V₂SiN₂S₂ (No. 187), Se on the N site (Se_{N}) (3-fold site), under -2.4% of biaxial strain in the (0001) plane (on the ordered crystal's own axes), 1 in 8 by r2SCAN (remark: doubtful: it includes the strain energy of another functional's geometry) → substitution energy E_sub 8.1 eV
tetragonal ZrO₂, Ti on the Zr site (Ti_{Zr}), 1 in 8 by PET-OMat-S+D3(BJ) (machine-learned potential) → substitution energy E_sub 1.5 eV
Sn3Ge5 (R3), Al substituting for Ge (next to 4 Ge), 1 in 20 by PBE → substitution energy E_sub 0.0 eV
TiMo₃Se₃Te₅ (No. 156), Br on the Se site (Br_{Se}) (site 3 of 3), 1 in 9 by LDA → substitution energy E_sub 0.4 eV
CdZn₂S₂Se (No. 156), In on the Zn site (In_{Zn}) (next to 3 S and 1 Se), 1 in 8 by PBE (remark: doubtful: it includes the strain energy of another functional's geometry) → substitution energy E_sub 1.1 eV
Nb-W-Al compound NbWAl₁₀ (No. 149), Ge on the Al site (Ge_{Al}) (site 2 of 5), 1 in 30 by PET-MAD-S 1.6 (machine-learned potential) → substitution energy E_sub 0.7 eV
ordered Mo₀.₅W₀.₅Se₂ (No. 164), Sb on the Se site (Sb_{Se}) (site 2 of 4), 1 in 24 by PBE (remark: doubtful: it includes the strain energy of another functional's geometry) → substitution energy E_sub 2.2 eV
Sc-Cd-In compound Sc₆CdIn (No. 187), Hg on the In site (Hg_{In}), 1 in 6 by PBEsol → substitution energy E_sub 0.2 eV
ordered Ge₀.₅Si₀.₅O₂ (No. 14), Cr on the Ge site (Cr_{Ge}), 1 in 8 by PBE → substitution energy E_sub -0.6 eV
InGa3As4 (Amm2), Zn substituting for In, 1 in 4 by PBE → substitution energy E_sub 0.3 eV
ordered Sn₀.₅Ge₀.₅O₂ (No. 31), Si on the Sn site (Si_{Sn}), 1 in 4 by PET-OMat-S (machine-learned potential) → substitution energy E_sub -2.5 eV
ordered Ge₀.₅Si₄.₅C₂ (No. 8), Ga on the Si site (Ga_{Si}) (site 4 of 9), 1 in 18 by r2SCAN → substitution energy E_sub 0.2 eV
Ge₂SiC₃ (No. 8), In on the Ge site (In_{Ge}) (3-fold site), 1 in 12 by LDA (remark: doubtful: it includes the strain energy of another functional's geometry) → substitution energy E_sub 1.2 eV
ordered BiSbSe₁.₅Te₁.₅ (No. 160), Br on the Te site (Br_{Te}) (site 2 of 3), 1 in 12 by r2SCAN (remark: doubtful: it includes the strain energy of another functional's geometry) → substitution energy E_sub 0.1 eV
ordered SnS₀.₇₅Se₁.₂₅ (No. 6), P on the S site (P_{S}) (site 1 of 3), 1 in 6 by SevenNet-l3i5+D3(BJ) (machine-learned potential) → substitution energy E_sub 1.5 eV
Nb-W-Mo compound NbWMo (No. 156), Pb on the Nb site (Pb_{Nb}), 1 in 9 by PBEsol → substitution energy E_sub 2.7 eV
niobium hydride NbH (No. 139), Ta on the Nb site (Ta_{Nb}), 1 in 16 by optB88-vdW (remark: doubtful: it includes the strain energy of another functional's geometry) → substitution energy E_sub 0.0 eV
MoSi2-type Hf₂Cu, Pt on the Cu site (Pt_{Cu}), under -0.8% of biaxial strain in the (001) plane, 1 in 9 by vdW-DF-cx (remark: doubtful: it includes the strain energy of another functional's geometry) → substitution energy E_sub -1.9 eV
VNb₂CN₂ (No. 187), Sb on the vanadium site (Sb_{V}), 1 in 4 by MACE-MPA-0 (machine-learned potential) → substitution energy E_sub 4.8 eV
Si₅C₃ (No. 215), B on the Si site (B_{Si}) (next to 4 Si), 1 in 20 by LAK (remark: doubtful: it includes the strain energy of another functional's geometry) → substitution energy E_sub -1.7 eV
gallium aluminum oxide GaAlO₃ (No. 8), Cd on the Ga site (Cd_{Ga}) (4-fold site), 1 in 6 by SevenNet-l3i5 (machine-learned potential) → substitution energy E_sub 4.5 eV
barium sodium sulfide BaNa₂S₂ (No. 164), Se on the S site (Se_{S}), 1 in 12 by PET-OMat-S (machine-learned potential) → substitution energy E_sub 0.1 eV
titanium tantalum niobium carbide TiTaNbC₃ (No. 156), Sn on the Ta site (Sn_{Ta}), 1 in 4 by LDA → substitution energy E_sub 6.0 eV
titanium tungsten aluminum carbide TiW₃Al₂C₂ (No. 156), Ta on the W site (Ta_{W}) (site 2 of 3), 1 in 12 by PBE (remark: doubtful: it includes the strain energy of another functional's geometry) → substitution energy E_sub -1.1 eV
WMoSi4 (P2), Ga substituting for Si (site 4 of 8), 1 in 24 by rev-vdW-DF2 (remark: doubtful: it includes the strain energy of another functional's geometry) → substitution energy E_sub 0.0 eV
Ti₃CN₂ (No. 164), Hf on the Ti site (Hf_{Ti}) (next to 3 C and 3 N), 1 in 12 by PBEsol → substitution energy E_sub 0.2 eV
MgCd3S4 (R3m), Au substituting for Mg, 1 in 4 by PBE (remark: doubtful: it includes the strain energy of another functional's geometry) → substitution energy E_sub 4.3 eV
B5P3As2 (Imm2), Ge substituting for P (site 2 of 2), 1 in 9 by PBEsol (remark: doubtful) → substitution energy E_sub 1.9 eV
LaTi2BiO6 (R32), Cl substituting for O (3-fold site), 1 in 18 by LAK (remark: doubtful: it includes the strain energy of another functional's geometry) → substitution energy E_sub 3.1 eV
BaTiO3 (Amm2), Pb substituting for Ba, 1 in 8 by LDA → substitution energy E_sub 4.5 eV
Li₄SrS₂Br₂ (No. 123), Ag on the Li site (Ag_{Li}), 1 in 16 by PBE → substitution energy E_sub 1.6 eV
ordered W₀.₂₅Mo₀.₇₅S₁.₅Se₀.₅ (No. 156), As on the Se site (As_{Se}) (next to 3 W), 1 in 6 by PBE+D3(BJ) → substitution energy E_sub 1.6 eV